First-principles data

compound & space group & case & functional & volume [Å³/atom] \\
\hline
platinum palladium nickel silicide Pt$_{2}$PdNiSi$_{4}$ & No. 6 & at 8 gigapascals & MACE-MPA-0 (machine-learned potential) & 14 \\